Formula  Symmetry  System  Method  Remark  Result
Ta4N3  I4/mmm  point defect Rh_{i}, vacancy-ordered rock-salt structure  r²SCAN  not checked against measurements; the ideal crystal is unstable in this method  dissolution energy of Rh, referenced to bulk Rh 4.66 eV
amorphous phase of In-Ga-Zn-O with 2:3:1 cation stoichiometry  -  O atom (neighbours Ga at 1.84 Å (which has 4 O), Ga at 1.86 Å (4 O), Ga at 2.00 Å (4 O); 3.69 Å from the defect) at interstitial H (charge -1; as H on metal; nearest metals Ga at 1.7 Å, Zn at 1.8 Å, Ga at 2.7 Å, Ga at 3.1 Å and In at 3.2 Å)  LAK on r2SCAN geometries  such values missed their lab check; a learned potential made the glass; usually not the lowest form at this charge  ¹⁷O quadrupole coupling C_Q (eQV_zz/h) 4.58 MHz; ηQ 0.71